Relaxed structures from a DFT study of these cases:
- TiI4 adsorbed on a full inhibitor layer of aniline (bound by aniline → C6H6N* + ½ H2; 1.9 per nm²) on bare Ru(0001)
- the reaction TiI4 → TiI3* + I* at a full inhibitor layer of aniline (bound by aniline → C6H6N* + ½ H2; 1.9 per nm²) on bare Ru(0001)
- the reaction TiI4 → TiI3* + I* at a full inhibitor layer of aniline (bound by aniline → C6H6N* + ½ H2; 1.9 per nm²), less one molecule per cell, on bare Ru(0001)

They can include metastable forms and reference structures, such as a clean host or a free molecule. Learned potentials proposed many of the starting structures, and made any amorphous part.

A slab (C12H12I4N2Ru100Ti), relaxed in r2SCAN+rVV10 with the first 50 atoms held:
131
Lattice="13.485 0 0 -6.7425 11.6784 0 0 0 22.5" pbc="T T F"
Ru 0 1.557 6
Ru 2.697 1.557 6
Ru 5.394 1.557 6
Ru 8.091 1.557 6
Ru 10.788 1.557 6
Ru -1.349 3.893 6
Ru 1.348 3.893 6
Ru 4.045 3.893 6
Ru 6.742 3.893 6
Ru 9.439 3.893 6
Ru -2.697 6.229 6
Ru 0 6.229 6
Ru 2.697 6.229 6
Ru 5.394 6.229 6
Ru 8.091 6.229 6
Ru -4.046 8.564 6
Ru -1.349 8.564 6
Ru 1.348 8.564 6
Ru 4.045 8.564 6
Ru 6.742 8.564 6
Ru -5.394 10.9 6
Ru -2.697 10.9 6
Ru 0 10.9 6
Ru 2.697 10.9 6
Ru 5.394 10.9 6
Ru 1.348 0.779 8.126
Ru 4.045 0.779 8.126
Ru 6.742 0.779 8.126
Ru 9.439 0.779 8.126
Ru 12.136 0.779 8.126
Ru 0 3.114 8.126
Ru 2.697 3.114 8.126
Ru 5.394 3.114 8.126
Ru 8.091 3.114 8.126
Ru 10.788 3.114 8.126
Ru -1.349 5.45 8.126
Ru 1.348 5.45 8.126
Ru 4.045 5.45 8.126
Ru 6.742 5.45 8.126
Ru 9.439 5.45 8.126
Ru -2.697 7.786 8.126
Ru 0 7.786 8.126
Ru 2.697 7.786 8.126
Ru 5.394 7.786 8.126
Ru 8.091 7.786 8.126
Ru -4.046 10.121 8.126
Ru -1.349 10.121 8.126
Ru 1.348 10.121 8.126
Ru 4.045 10.121 8.126
Ru 6.742 10.121 8.126
Ru 10.799 1.557 10.236
Ru -1.352 3.897 10.25
Ru -2.713 6.232 10.222
Ru 0.011 6.222 10.222
Ru 2.709 6.23 10.246
Ru 5.394 6.227 10.228
Ru -1.355 8.56 10.243
Ru -2.697 10.902 10.235
Ru 0 10.904 10.247
Ru 5.4 10.894 10.244
Ru 5.391 1.55 10.261
Ru -0.015 1.555 10.265
Ru 2.694 1.56 10.251
Ru 8.098 1.554 10.257
Ru 1.346 3.902 10.26
Ru 4.054 3.891 10.265
Ru 6.742 3.882 10.251
Ru 9.451 3.907 10.266
Ru 8.077 6.237 10.268
Ru -4.051 8.571 10.268
Ru 1.348 8.578 10.255
Ru 4.041 8.565 10.256
Ru 6.747 8.564 10.257
Ru -5.393 10.906 10.26
Ru 2.7 10.905 10.253
Ru 12.15 0.735 12.327
Ru 1.32 0.768 12.292
Ru 4.046 0.801 12.311
Ru 6.766 0.8 12.332
Ru 9.448 0.758 12.311
Ru 0.043 3.101 12.336
Ru 2.688 3.129 12.31
Ru 5.407 3.106 12.298
Ru 8.113 3.116 12.274
Ru 4.048 5.445 12.327
Ru 6.773 5.402 12.329
Ru 9.476 5.445 12.301
Ru -1.377 5.517 12.317
Ru 1.341 5.475 12.307
Ru -2.68 7.769 12.284
Ru 0.015 7.769 12.296
Ru 2.696 7.842 12.288
Ru 5.393 7.818 12.335
Ru 1.404 10.12 12.282
Ru 4.046 10.122 12.28
Ru 6.729 10.143 12.286
Ru 10.759 3.133 12.4
Ru 8.116 7.782 12.357
Ru -4.042 10.134 12.353
Ru -1.311 10.07 12.351
Ti -1.325 4.397 14.278
C 5.528 0.021 14.43
C 4.203 0.615 14.445
C 5.521 4.825 14.431
C 6.859 6.925 14.444
C -2.262 9.434 14.439
N 6.611 0.849 14.45
C 6.796 5.476 14.483
C 4.294 5.569 14.479
C 4.376 7.002 14.452
N 8.034 7.606 14.471
C 5.627 7.689 14.47
C -3.579 10.016 14.5
C -1.092 10.254 14.491
C -3.69 11.427 14.481
I 10.789 1.523 14.586
H 5.491 3.764 14.696
I 0.617 6.682 14.725
H 3.493 7.565 14.745
H -2.16 8.382 14.717
H 2.108 0.172 14.797
H 7.445 0.352 14.762
I 1.187 2.807 14.761
H 8.796 6.983 14.75
H -0.152 9.839 14.844
H 4.126 1.601 14.891
H 7.657 4.94 14.872
H 3.411 5.103 14.901
H 5.685 8.692 14.88
H -4.4 9.416 14.877
I -2.953 5.268 16.247

A slab (C12H12I4N2Ru100Ti), relaxed in r2SCAN+rVV10 with the first 50 atoms held:
131
Lattice="13.485 0 0 -6.7425 11.6784 0 0 0 22.5" pbc="T T F"
Ru 0 1.557 6
Ru 2.697 1.557 6
Ru 5.394 1.557 6
Ru 8.091 1.557 6
Ru 10.788 1.557 6
Ru -1.349 3.893 6
Ru 1.348 3.893 6
Ru 4.045 3.893 6
Ru 6.742 3.893 6
Ru 9.439 3.893 6
Ru -2.697 6.229 6
Ru 0 6.229 6
Ru 2.697 6.229 6
Ru 5.394 6.229 6
Ru 8.091 6.229 6
Ru -4.046 8.564 6
Ru -1.349 8.564 6
Ru 1.348 8.564 6
Ru 4.045 8.564 6
Ru 6.742 8.564 6
Ru -5.394 10.9 6
Ru -2.697 10.9 6
Ru 0 10.9 6
Ru 2.697 10.9 6
Ru 5.394 10.9 6
Ru 1.348 0.779 8.126
Ru 4.045 0.779 8.126
Ru 6.742 0.779 8.126
Ru 9.439 0.779 8.126
Ru 12.136 0.779 8.126
Ru 0 3.114 8.126
Ru 2.697 3.114 8.126
Ru 5.394 3.114 8.126
Ru 8.091 3.114 8.126
Ru 10.788 3.114 8.126
Ru -1.349 5.45 8.126
Ru 1.348 5.45 8.126
Ru 4.045 5.45 8.126
Ru 6.742 5.45 8.126
Ru 9.439 5.45 8.126
Ru -2.697 7.786 8.126
Ru 0 7.786 8.126
Ru 2.697 7.786 8.126
Ru 5.394 7.786 8.126
Ru 8.091 7.786 8.126
Ru -4.046 10.121 8.126
Ru -1.349 10.121 8.126
Ru 1.348 10.121 8.126
Ru 4.045 10.121 8.126
Ru 6.742 10.121 8.126
Ru -1.34 3.884 10.232
Ru 1.361 3.898 10.204
Ru 4.061 3.89 10.245
Ru 9.429 3.903 10.225
Ru 0.008 6.218 10.247
Ru 5.395 6.223 10.227
Ru 1.349 8.572 10.25
Ru 4.037 8.555 10.247
Ru -2.698 10.901 10.225
Ru 5.404 10.892 10.224
Ru 5.392 1.549 10.265
Ru -0.003 1.558 10.259
Ru 2.684 1.557 10.252
Ru 8.088 1.561 10.268
Ru 10.804 1.554 10.252
Ru 6.741 3.884 10.258
Ru -2.699 6.23 10.272
Ru 2.705 6.236 10.252
Ru 8.084 6.235 10.275
Ru -4.042 8.559 10.269
Ru -1.352 8.56 10.252
Ru 6.749 8.56 10.252
Ru -5.401 10.907 10.262
Ru -0.004 10.907 10.26
Ru 2.696 10.904 10.253
Ru 1.33 0.807 12.324
Ru 4.018 0.822 12.32
Ru 6.759 0.801 12.347
Ru 9.429 0.75 12.29
Ru 0.059 3.107 12.345
Ru 2.674 3.128 12.271
Ru 5.383 3.112 12.293
Ru 8.114 3.12 12.299
Ru 10.792 3.116 12.314
Ru 1.348 5.434 12.307
Ru 4.032 5.428 12.349
Ru 6.75 5.425 12.321
Ru 9.46 5.439 12.311
Ru -1.316 5.462 12.317
Ru -2.694 7.771 12.296
Ru 0.026 7.777 12.3
Ru 2.69 7.826 12.291
Ru 5.378 7.824 12.311
Ru -4.052 10.131 12.322
Ru -1.324 10.09 12.333
Ru 1.369 10.093 12.276
Ru 4.036 10.125 12.284
Ru 6.752 10.135 12.281
Ru 12.165 0.766 12.419
Ru 8.097 7.789 12.363
Ti -1.003 2.447 14.269
C 2.961 0 14.439
C 5.456 0.046 14.434
C 6.691 7.004 14.433
C 4.203 7.123 14.406
C 5.476 7.79 14.442
C -2.534 9.564 14.438
C 4.185 0.746 14.456
N 6.599 0.789 14.464
C 5.295 4.928 14.463
C 6.589 5.557 14.467
C 4.095 5.693 14.502
N 7.888 7.659 14.485
C -3.794 10.249 14.478
C -1.287 10.271 14.483
I 0.036 6.303 14.582
I 3.989 11.615 14.633
H 2.052 0.527 14.732
I 9.797 3.851 14.678
H 3.321 7.714 14.668
H -2.525 8.505 14.709
H 7.392 0.227 14.773
H 5.254 3.881 14.765
H 8.622 7.004 14.758
H 5.543 8.795 14.843
H 4.182 1.744 14.88
H 7.403 5.014 14.927
H 3.185 5.255 14.895
H -4.66 9.719 14.858
H -0.407 9.771 14.875
I 0.416 2.481 16.523
